Computed values

* Co2 Ni1 (P-3m1): PBEsol+DMFT maximum PM-phase persistent d-shell moment 0.801 μB, maximum equal-time d-shell moment 1.623 μB, ratio of the quasiparticle effective mass to the band mass 2.207
* Ca2 Pt3 Rh1 (R-3m), sheared by +6.75% between the [1-100] and [0001] axes: PBEsol+DMFT maximum PM-phase persistent d-shell moment 0.054 μB, maximum equal-time d-shell moment 1.125 μB, ratio of the quasiparticle effective mass to the band mass 1.058